1. cubic Cs(100)/tetragonal MnPt(001): r2SCAN+rVV10 ideal work of separation 1.44 J/m^2, shortest interatomic distance across the interface 3.13 Å, work function difference (Cs minus MnPt) -3.16 eV
2. tetragonal Gd$_{2}$BiO$_{2}$(001)/cubic BaO(100): r2SCAN+rVV10 (remark: this method failed a lab check: work of separation) ideal work of separation 1.21 J/m^2
3. orthorhombic Ir$_{3}$Si$_{4}$(100)/tetragonal Y$_{2}$BiO$_{2}$(103): r2SCAN+rVV10 ideal work of separation 1.90 J/m^2, shortest interatomic distance across the interface 1.67 Å, work function difference (Ir$_{3}$Si$_{4}$ minus Y$_{2}$BiO$_{2}$) 0.785 eV
4. Fm-3m ZrO2(110) on Ia-3 Y2O3(110): r2SCAN+rVV10 ideal work of separation 3.11 J/m^2, shortest interatomic distance across the interface 2.10 Å, dipole-induced potential shift at the interface 1.15 eV
5. interface between Cu(111) and Nb$_{2}$C(0001) (anti-CdI2 type): r2SCAN+rVV10 ideal work of separation 4.26 J/m^2, metal–substrate work of adhesion W$_{a}$ (not exceeding 2σ_metal) 3.71 J/m^2, wetting angle θ 0 °, interfacial separation 2.19 Å
6. cubic PbF$_{2}$(110)/tetragonal CuInSe$_{2}$(110): r2SCAN+rVV10 ideal work of separation 0.582 J/m^2, shortest interatomic distance across the interface 2.12 Å, dipole-induced potential shift at the interface -0.995 eV
7. hexagonal InN(11-20)/cubic GaAs(110): r2SCAN+rVV10 ideal work of separation 1.09 J/m^2, shortest interatomic distance across the interface 1.93 Å, dipole-induced potential shift at the interface -0.167 eV
8. cubic Sc$_{2}$O$_{3}$(100)/hexagonal CdS(11-20): r2SCAN+rVV10 ideal work of separation 1.02 J/m^2, shortest interatomic distance across the interface 2.10 Å, dipole-induced potential shift at the interface -1.26 eV
9. cubic FeCo(110)/TiSi$_{2}$(111) (Fddd): r2SCAN+rVV10 ideal work of separation 3.73 J/m^2, shortest interatomic distance across the interface 2.19 Å, work function difference (FeCo minus TiSi$_{2}$) 0.468 eV
10. tetragonal TeO$_{2}$(101)/tetragonal MgSb$_{2}$O$_{6}$(001), lattice match 3: r2SCAN+rVV10 ideal work of separation 1.23 J/m^2, shortest interatomic distance across the interface 2.04 Å, dipole-induced potential shift at the interface -1.08 eV
11. cubic ZnS(110)/cubic BaS(100): r2SCAN+rVV10 ideal work of separation 0.402 J/m^2, shortest interatomic distance across the interface 2.36 Å, dipole-induced potential shift at the interface 1.59 eV
12. cubic CaO(100)/trigonal La$_{2}$O$_{2}$Se(0001): r2SCAN+rVV10 ideal work of separation 1.05 J/m^2, shortest interatomic distance across the interface 2.33 Å, dipole-induced potential shift at the interface -0.729 eV
13. cubic GaAs(110)/hexagonal MoS$_{2}$(0001): r2SCAN+rVV10 ideal work of separation 0.262 J/m^2, shortest interatomic distance across the interface 3.41 Å, dipole-induced potential shift at the interface -0.125 eV
14. cubic CdS(110)/orthorhombic KNbO$_{3}$(010): r2SCAN+rVV10 ideal work of separation 0.927 J/m^2, shortest interatomic distance across the interface 2.56 Å, dipole-induced potential shift at the interface 0.523 eV
15. interface between Ta(110) and N-terminated Ta$_{2}$N(0001) (ε-Fe2N type): r2SCAN+rVV10 ideal work of separation 5.19 J/m^2, metal–substrate work of adhesion W$_{a}$ (not exceeding 2σ_metal) 5.19 J/m^2, wetting angle θ 35.4 °, interfacial separation 1.32 Å
16. cubic ZnSe(110)/cubic ZnAl$_{2}$O$_{4}$(110): r2SCAN+rVV10 ideal work of separation 1.02 J/m^2, shortest interatomic distance across the interface 1.96 Å, dipole-induced potential shift at the interface 0.261 eV